crystal & space group & functional & bulk modulus K [GPa] \\
\hline
Ca$_{2}$Li$_{2}$SeTeF$_{2}$ & P4mm & HISS & 50 \\
Rb$_{2}$Cd$_{2}$SnTe$_{4}$ & C2/m & PBEsol & 21 \\
Mo$_{2}$Co$_{3}$Cu & P$\bar{6}$m2 & EAM (force field) & 132 \\
Hf2PtAl3 & Cmmm & PET-OMat-S (machine-learned potential) & 130 \\